Calculated properties

orthorhombic Y5IrGe2 (Pnma) / r²SCAN / electric field gradient V_zz at Ir: 36.1 ×10²¹ V/m² / EFG asymmetry (Ir): 0.68 / Ir NQCC (absolute value): 711 MHz / highest nuclear quadrupole resonance frequency of iridium: 382 MHz
BaOs4Sb12 (Im-3) / r²SCAN / electric field gradient V_zz at Os: 11.5 ×10²¹ V/m² / EFG asymmetry (Os): 0.00 / Os NQCC (absolute value): 238 MHz / highest nuclear quadrupole resonance frequency of osmium: 119 MHz
orthorhombic Ca4MgN (Cmcm) / r2SCAN+rVV10 / electric field gradient V_zz at Mg: 0.49 ×10²¹ V/m² / EFG asymmetry (Mg): 0.33 / Mg NQCC (absolute value): 2.34 MHz / highest nuclear quadrupole resonance frequency of magnesium: 0.687 MHz
trigonal Ta4Au2CN (P-3m1) / r²SCAN / electric field gradient V_zz at Au: -41.1 ×10²¹ V/m² / EFG asymmetry (Au): 0.00 / Au NQCC (absolute value): 543 MHz / highest nuclear quadrupole resonance frequency of gold: 272 MHz / electric field gradient V_zz at C: 0.01 ×10²¹ V/m²
RbCuAuCl6 (P1) / r2SCAN+U+rVV10 / electric field gradient V_zz at Au: 3.24 ×10²¹ V/m² / EFG asymmetry (Au): 0.51 / Au NQCC (absolute value): 42.9 MHz / highest nuclear quadrupole resonance frequency of gold: 22.4 MHz
orthorhombic MgZrIr (Pnma) / r²SCAN / electric field gradient V_zz at Ir: 15.3 ×10²¹ V/m² / EFG asymmetry (Ir): 0.90 / Ir NQCC (absolute value): 302 MHz / highest nuclear quadrupole resonance frequency of iridium: 170 MHz
trigonal Rb3HgNi2F9 (P-3m1) / r2SCAN+U / electric field gradient V_zz at Hg: -3.70 ×10²¹ V/m² / EFG asymmetry (Hg): 0.00 / Hg NQCC (absolute value): 34.6 MHz / highest nuclear quadrupole resonance frequency of mercury: 17.3 MHz / electric field gradient V_zz at Ni: 0.012 ×10²¹ V/m² / EFG asymmetry (Ni): 0.00
cubic Ca2Pt6B (Fm-3m) / r²SCAN / electric field gradient V_zz at Pt: -9.41 ×10²¹ V/m² / EFG asymmetry (Pt): 0.00
triclinic Pd2Ag9Au (P-1) / r²SCAN / electric field gradient V_zz at Au: -7.17 ×10²¹ V/m² / EFG asymmetry (Au): 0.20 / Au NQCC (absolute value): 94.8 MHz / highest nuclear quadrupole resonance frequency of gold: 47.7 MHz
monoclinic ZrPd6Pt2 (C2/m) / r²SCAN / electric field gradient V_zz at Pt: -7.31 ×10²¹ V/m² / EFG asymmetry (Pt): 0.74
Au2AgIn (I4/mmm) / r²SCAN / electric field gradient V_zz at Au: 4.79 ×10²¹ V/m² / EFG asymmetry (Au): 0.00 / Au NQCC (absolute value): 63.3 MHz / highest nuclear quadrupole resonance frequency of gold: 31.7 MHz
YPt2Ag (P4/mmm) / r²SCAN / electric field gradient V_zz at Pt: 16.8 ×10²¹ V/m² / EFG asymmetry (Pt): 0.83